Calculated properties

Cd4Be3Si3O12Te [P-43n] by r2SCAN + SOC → valence spin splitting 0.00 meV, conduction spin splitting 0.00 meV
Cs2CeSc2Se6 [C2/m, monoclinic] by r2SCAN + SOC → valence spin splitting 0.00 meV, valence spin splitting coefficient α 0.00 eV Å, conduction spin splitting 0.00 meV, conduction spin splitting coefficient α 0.00 eV Å
jeremejevite (Al6(BO3)5F3) by r2SCAN + SOC → valence spin splitting 0.00 meV, valence spin splitting coefficient α 0.00 eV Å, conduction spin splitting 0.00 meV, conduction spin splitting coefficient α 0.00 eV Å
C12H18Cd3N12O2S4 [P-1, triclinic] by r2SCAN + SOC → valence spin splitting 0.00 meV, valence spin splitting coefficient α 0.00 eV Å, conduction spin splitting 0.00 meV, conduction spin splitting coefficient α 0.00 eV Å
BaHgBr4 [I41/a] by r2SCAN + SOC → valence spin splitting 0.00 meV, valence spin splitting coefficient α 0.00 eV Å, conduction spin splitting 0.00 meV, conduction spin splitting coefficient α 0.00 eV Å
Na6GaP3 [P-1, triclinic] by r2SCAN + SOC → valence spin splitting 0.00 meV, valence spin splitting coefficient α 0.00 eV Å, conduction spin splitting 0.00 meV, conduction spin splitting coefficient α 0.00 eV Å
C11H12N4O7S [P1, triclinic] by r2SCAN + SOC → valence spin splitting 0.00 meV, conduction spin splitting 0.00 meV
Ra2ScO3Cl [P4/nmm, tetragonal] by r2SCAN + SOC → valence spin splitting 0.00 meV, valence spin splitting coefficient α 0.00 eV Å, conduction spin splitting 0.00 meV, conduction spin splitting coefficient α 0.00 eV Å
K5Se3 [I4/m, tetragonal] by r2SCAN + SOC → valence spin splitting 0.00 meV, valence spin splitting coefficient α 0.00 eV Å, conduction spin splitting 0.00 meV, conduction spin splitting coefficient α 0.00 eV Å
FrCdAuS2 [Cmme, orthorhombic] by r2SCAN + SOC → valence spin splitting 0.00 meV, valence spin splitting coefficient α 0.00 eV Å, conduction spin splitting 0.00 meV, conduction spin splitting coefficient α 0.00 eV Å
Ag2PbO2 [C2/c, monoclinic] by r2SCAN + SOC → valence spin splitting 0.00 meV, valence spin splitting coefficient α 0.00 eV Å, conduction spin splitting 0.00 meV, conduction spin splitting coefficient α 0.00 eV Å
CsTlGeOSe2 [C2/m, monoclinic] by r2SCAN + SOC → valence spin splitting 0.00 meV, valence spin splitting coefficient α 0.00 eV Å, conduction spin splitting 0.00 meV, conduction spin splitting coefficient α 0.00 eV Å
FrPdH [Cmcm] by r2SCAN + SOC → valence spin splitting 0.00 meV, valence spin splitting coefficient α 0.00 eV Å, conduction spin splitting 0.00 meV, conduction spin splitting coefficient α 0.00 eV Å
Sr2SnO4 [P4_2/ncm, tetragonal] by r2SCAN + SOC → valence spin splitting 0.00 meV, valence spin splitting coefficient α 0.00 eV Å, conduction spin splitting 0.00 meV, conduction spin splitting coefficient α 0.00 eV Å
K3RhO3 [P-1, triclinic] by r2SCAN + SOC → valence spin splitting 0.00 meV, valence spin splitting coefficient α 0.00 eV Å, conduction spin splitting 0.00 meV, conduction spin splitting coefficient α 0.00 eV Å
Rb2AuBrF8 [Immm, orthorhombic] by r2SCAN + SOC → valence spin splitting 0.00 meV, valence spin splitting coefficient α 0.00 eV Å, conduction spin splitting 0.00 meV, conduction spin splitting coefficient α 0.00 eV Å
Ge2TeSe [R3m] by r2SCAN + SOC → valence spin splitting 230 meV, conduction spin splitting 23 meV
Cd2AsBr [I-42d] by r2SCAN + SOC → valence spin splitting 24 meV, conduction spin splitting 0.00 meV, conduction spin splitting coefficient α 0.05 eV Å
Pb3(AsO4)2 [R-3m, rhombohedral] by r2SCAN + SOC → valence spin splitting 0.00 meV, valence spin splitting coefficient α 0.00 eV Å, conduction spin splitting 0.00 meV, conduction spin splitting coefficient α 0.00 eV Å
Fr2RbScCl6 [Fm-3m, cubic] by r2SCAN + SOC → valence spin splitting 0.00 meV, valence spin splitting coefficient α 0.00 eV Å, conduction spin splitting 0.00 meV, conduction spin splitting coefficient α 0.00 eV Å
C10H4I2 [P2_1/c, monoclinic] by r2SCAN + SOC → valence spin splitting 0.00 meV, valence spin splitting coefficient α 0.00 eV Å, conduction spin splitting 0.00 meV, conduction spin splitting coefficient α 0.00 eV Å
Rb2Na2GeS4 [C2/c, monoclinic] by r2SCAN + SOC → valence spin splitting 0.00 meV, valence spin splitting coefficient α 0.00 eV Å, conduction spin splitting 0.00 meV, conduction spin splitting coefficient α 0.00 eV Å
RbTlCu2Br4 [I222] by r2SCAN + SOC → valence spin splitting 0.00 meV, conduction spin splitting 280 meV, conduction spin splitting coefficient α 1.3 eV Å
YBiO2Br2 [P4mm, tetragonal] by r2SCAN + SOC → valence spin splitting 21 meV, valence spin splitting coefficient α 0.22 eV Å, conduction spin splitting 16 meV, conduction spin splitting coefficient α 0.46 eV Å
C10H9ClN4OS [P-1, triclinic] by r2SCAN + SOC → valence spin splitting 0.00 meV, valence spin splitting coefficient α 0.00 eV Å, conduction spin splitting 0.00 meV, conduction spin splitting coefficient α 0.00 eV Å
C8N2F4 [P2_12_12_1, orthorhombic] by r2SCAN + SOC → valence spin splitting 0.00 meV, conduction spin splitting 0.00 meV
As2S3 [R-3m, rhombohedral] by r2SCAN + SOC → valence spin splitting 0.00 meV, valence spin splitting coefficient α 0.00 eV Å, conduction split off energy 0.25 eV, conduction spin splitting 0.00 meV, conduction spin splitting coefficient α 0.00 eV Å
PtAl2Br4Cl4 [C2/m, monoclinic] by r2SCAN + SOC → valence spin splitting 0.00 meV, valence spin splitting coefficient α 0.00 eV Å, conduction spin splitting 0.00 meV, conduction spin splitting coefficient α 0.00 eV Å
Na3CaIn3Cl8 [R-3m, rhombohedral] by r2SCAN + SOC → valence spin splitting 0.00 meV, valence spin splitting coefficient α 0.00 eV Å, conduction spin splitting 0.00 meV, conduction spin splitting coefficient α 0.00 eV Å
KBiIn2Cl6 [R3, rhombohedral] by r2SCAN + SOC → valence spin splitting 1 meV, conduction spin splitting 100 meV, conduction spin splitting coefficient α 0.42 eV Å
Sr2InReN4 [P-1, triclinic] by r2SCAN + SOC → valence spin splitting 0.00 meV, valence spin splitting coefficient α 0.00 eV Å, conduction spin splitting 0.00 meV, conduction spin splitting coefficient α 0.00 eV Å
Ca2TiSn2O8 [C2/m] by r2SCAN + SOC → valence spin splitting 0.00 meV, valence spin splitting coefficient α 0.00 eV Å, conduction spin splitting 0.00 meV, conduction spin splitting coefficient α 0.00 eV Å